First-principles data

According to ωB97M-V//ωB97X-D3(BJ), the gas-phase oxygen atom transfer reaction MoO2Cl2 + CO → MoOCl2 + CO2 (remark: this method missed its lab check on transition metals' reaction enthalpies) has a heat of reaction ΔH at 298 K of 28.2 kJ/mol, a ΔG of reaction at 100 °C and 1 bar of 22.6 kJ/mol, a ΔG of reaction at 200 °C and 1 bar of 21.4 kJ/mol, a ΔG of reaction at 300 °C and 1 bar of 20.4 kJ/mol and a ΔG of reaction at 400 °C and 1 bar of 19.5 kJ/mol.